Simulation summary

| Formula | System | Method | Remark | Overall reaction energy from the free gas molecule and guest-free glass to the product (negative if downhill) [eV] |
|---|---|---|---|---|
| hydrogenated amorphous silicon carbonitride (SiCN:H) with 21% H (modelled as Si46N32C26H28) | reaction Si-N + NH3 → Si-NH2 + H-N of one molecule with one Si-N bond, lowest found in a search over such bonds | PBE0-D3(BJ) on r2SCAN+rVV10 geometries | the same calculation in r2SCAN+rVV10 missed its lab check on reaction energies; the glass is a bond-switching model; this glass's gap and easiest reactions may be those of defects | -1.21 |